{"formula": "rhombohedral CNbSY", "sg": "R3m, no. 160", "case": "at 1.5 gigapascals", "xc": "DFT (r2SCAN)", "volumetric change [%]": -0.973}
{"formula": "orthorhombic MoSe8TaW2", "sg": "Pmm2, no. 25", "case": "+2% (010) biaxial strain, out-of-plane dimension fixed", "xc": "DFT (LDA)", "remark": "doubtful", "density of states within about 0.4 eV of the Fermi energy [states/eV per atom]": 0.255}
{"formula": "Zn2AsBr", "sg": "P3m1", "xc": "DFT (LDA)", "remark": "doubtful: it includes the strain energy of another functional's geometry", "heat of formation [eV per atom]": -0.26}
{"formula": "SrCaTi2O6", "sg": "P4/mmm", "case": "on the lattice of SrCaHf2O6", "xc": "rSCAN", "remark": "doubtful", "hole effective mass (harmonic mean over directions) [m_e]": 1.312}
{"formula": "antiperovskite tetracobalt nitride", "case": "without spin polarization", "xc": "DFT (r2SCAN)", "theoretical E_gap [eV]": 0.00}
{"formula": "rhombohedral HgS2Zn", "sg": "R3m, no. 160", "xc": "DFT (r2SCAN)", "effective mass of electrons [m_e]": 0.10}
{"formula": "cubic tin carbide (SnC)", "sg": "F-43m, no. 216", "case": "same cell size and shape as TiC", "xc": "PET-OMat-S (machine-learned potential)", "Voigt–Reuss–Hill shear modulus [GPa]": 93.64, "Hill-averaged Young's modulus [GPa]": 254.1, "elastic stiffness constant C11 [GPa]": 368.1, "elastic stiffness constant C12 [GPa]": 259.9, "elastic stiffness constant C44 [GPa]": 135.3, "Poisson's ratio (Hill)": 0.357}
{"formula": "monoclinic AlGaIn2N4", "sg": "Pc, no. 7", "case": "+1.6% isotropic strain within the (001) plane", "xc": "DFT (PBEsol)", "mean atomic volume [A^3/atom]": 13.3}
{"formula": "monoclinic I6PbSrTl2", "sg": "C2/m, no. 12", "xc": "HSE06@PBE", "theoretical E_gap [eV]": 3.09}
{"formula": "Ge2SnSiO8", "sg": "Pm", "case": "+0.5% biaxial strain in the (001) plane", "xc": "rigid-ion Morse (force field)", "E_strained − E_unstrained [meV per atom]": 0.671, "direction-averaged in-plane stress σ_ip (positive for tension) [GPa]": 2.215}
{"formula": "rhombohedral HgLi2O6Si2", "sg": "R-3, no. 148", "xc": "HSE06@PBE", "theoretical E_gap [eV]": 3.13}
{"formula": "cubic HfO2", "sg": "Fm-3m", "case": "at 4 GPa", "xc": "DFT (PBEsol)", "min. optical phonon freq. at Γ (imag. as negative) [cm⁻¹]": 252.7, "average high-frequency dielectric constant": 5.221, "experiment": "HfO2 (phase not stated) at ambient pressure: electronic permittivity 4 (from refractive index squared)"}